PBEsol run on β-Si₃N₄(0001) with NH₂ and NH coverages of 6.0 and 6.0 nm⁻², band of the antisymmetric C-H stretch of CH3 bonded to Si (2 modes per cell) at the reacting site after the step N-H* + SiMe2(NMe2)2 → N-SiMe(NMe2)2* + CH4, 1.5 nm² per periodic cell (remark: the product may have lower forms) finished: average bond length for the stretching mode = 1.104 Å
r2SCAN+rVV10 run on OH-terminated α-cristobalite SiO₂(101) with 4.9 single Si-OH groups per nm², band of the antisymmetric N-C stretch of CH3 bonded to N (mixed with the skeletal bend at Si bonded to C, two N and O; the higher in wavenumber of 2 such; one mode per cell) at the reacting site after the step O-H* + SiMe2(NMe2)2 → O-SiMe(NMe2)2* + CH4, 1.6 nm² per periodic cell (remark: the product may have lower forms) finished: average bond length for the stretching mode = 1.449 Å, bond-parallel Cartesian force constant k_∥ between the two bonded atoms = 21.5 eV/Å², portion of the band attributable to the stated motion = 63 %
rev-vdW-DF2 run on Si(100)-(2×1), with one OH and one H on each dimer, and every OH on the same side of the row, band of the Si-O stretch of OH bonded to Hf and Si (one mode per cell) at the reacting site after the step O-H* + HfCl4 → O-HfCl3* + HCl, 1.2 nm² cell (remark: the product may have lower forms) finished: average bond length for the stretching mode = 1.738 Å